Calculated properties

Task: estimate the PET-OMat-S (machine-learned potential) result for InGaPBi (R3m).
Answer: energy of formation -0.09 eV per atom

Q: What does PBE+D3(BJ) give for SnPtTe4 (P2/m)?
A: The energy of formation is -0.27 eV per atom.

Q: What does DFT (LDA) give for nickel monoselenide (F4̄3m) (remark: doubtful: it includes the strain energy of another functional's geometry)?
A: The energy of formation is -0.18 eV per atom.
Experiment gives NiSe (phase not stated) a formation enthalpy of -14.1 kcal/mol (298 K).

Task: estimate the SCAN result for W3Mo3B2P2 (Amm2) (remark: doubtful: it includes the strain energy of another functional's geometry).
Answer: energy of formation -0.16 eV per atom